LAK on r²SCAN geometries predicts that an In atom (bonded to 5 O; 3.57 Å from the defect) at interstitial H (charge +1; as a hydroxyl; nearest metals Zn at 2.6 Å, In at 2.6 Å, In at 2.7 Å, Ga at 3.4 Å and Ga at 3.4 Å) in melt-quenched amorphous InGaZnO4 (quench rate 270 K/ps) (remark: such values missed their lab check, which had only other elements; a learned potential made the glass; the sign means little, as η is near 1) has a quadrupole coupling C_Q of ¹¹⁵In of 205 MHz.
rev-vdW-DF2 gives Cu_6 on the α-cristobalite SiO2(101) surface, surface Cl concentration 4.9 nm⁻² (no chemical reaction with the support) (remark: the same calculation in r2SCAN+rVV10 missed its lab check; the flat form isn't level) an energy of the heaped or upright form less the flat-lying form of -0.30 eV.